First-principles data

Crystal & Symmetry & Method & Remark & Logarithmic derivative of the magnetic moment with respect to volume & Hydrostatic bulk modulus [GPa] \\
\hline
Tm3Fe4Ge4 & Immm & r²SCAN & 4f moments left out & 0.72 & 107 \\
Mn$_2$Rh$_4$GaGe & R$\bar{3}$m, no. 166 & r²SCAN & - & 0.25 & 204 \\
Mn$_4$SiAsP$_2$ & Pmm2, no. 25 & r²SCAN & - & 1.07 & 84.9 \\
ScFeCo$_2$ & R$\bar{3}$m, no. 166 & r²SCAN & - & 0.75 & 147 \\
Nb$_6$MoMn & I4/mmm, no. 139 & r²SCAN & - & 2.90 & 161 \\
MnTa$_2$Se$_2$S$_4$ & Cc, no. 9 & r2SCAN+rVV10 & - & 0.53 & 36.6 \\
La$_5$Ni$_2$In & I4/mcm, no. 140 & r²SCAN & - & 2.70 & 43.9 \\
Hf$_4$Co$_3$Ir & R$\bar{3}$m, no. 166 & r²SCAN & - & 1.39 & 168 \\
Co2FeAl & P4/mmm & r²SCAN & - & 0.40 & 201 \\
GdMgPd & P$\bar{6}$2m, no. 189 & r²SCAN & - & 0.04 & 73.4 \\
Co$_2$Pt & Pnma, no. 62 & r²SCAN & - & 0.38 & 216 \\
Y$_3$ZrZn$_4$ & P4/mmm, no. 123 & r²SCAN & - & 2.01 & 73.5 \\
Hf$_2$FeCo & Fm$\bar{3}$m, no. 225 & r²SCAN & - & 2.14 & 157 \\
EuOI & P4/nmm, no. 129 & r2SCAN+rVV10 & - & 0.05 & 24.5 \\
pentlandite-type Co$_8$RhS$_8$ & - & r²SCAN & - & 19.0 & 113 \\
Y2FeNiAl4 & Amm2 & r²SCAN & - & 0.98 & 88.4 \\
FeRh5Cu2 & I4/mmm & r²SCAN & - & 0.80 & 224 \\
Sc$_2$Te & Immm, no. 71 & r²SCAN & - & 0.95 & 68.3 \\
Ba2Sr & I4/mmm & r²SCAN & - & -0.02 & 9.7 \\
Sc$_4$Co$_2$Ag & R$\bar{3}$m, no. 166 & r²SCAN & - & 4.20 & 76.6 \\
Ti2In5 & P4/mbm & r²SCAN & - & 2.14 & 79.3 \\
Y4Cu2S & C2/m & r²SCAN & - & 0.71 & 68.7 \\
Sr$_2$MnPt$_3$Si$_4$ & P$\bar{4}$m2, no. 115 & r²SCAN & - & 0.54 & 111 \\
C14 GdRu$_2$ & - & r²SCAN & - & 1.06 & 161 \\
HfTi$_4$In$_3$ & P4/mmm, no. 123 & r²SCAN & - & 2.70 & 101 \\
TiTa$_4$S$_{10}$ & R3m, no. 160 & r2SCAN+rVV10 & - & 1.24 & 36.9 \\
CuPt$_3$O$_6$ & Cmmm, no. 65 & r²SCAN & - & 0.31 & 218 \\
Ti4ZnSn & C2/m & r²SCAN & - & 10.5 & 113 \\
Ta$_4$Co$_2$N & Fd$\bar{3}$m, no. 227 & r²SCAN & - & 1.08 & 261 \\
Rb$_2$Na(O$_2$)$_4$ & C2/m, no. 12 & r²SCAN & - & 0.02 & 21.8 \\
V$_6$CoGe & Pm$\bar{3}$, no. 200 & r²SCAN & - & 7.54 & 196 \\
V$_2$NiPt$_3$ & Pmm2, no. 25 & r²SCAN & - & 9.65 & 244 \\